Simulation summary

Task: estimate the r2SCAN meta-GGA result for Sn incorporated on the Nb sublattice (Sn_Nb) in fergusonite YNbO4 (1-in-4 replacement).
Answer: lattice parameter a 7.138 Å, b lattice parameter 10.97 Å, c lattice constant 5.130 Å, avg. dopant–NN distance (4 neighbors) 1.987 Å and relative change in mean atomic volume 0.805 %

Task: estimate the DFT (PBEsol) result for AcBr2I (Cmcm, No. 63).
Answer: formation energy per atom -2.11 eV atom⁻¹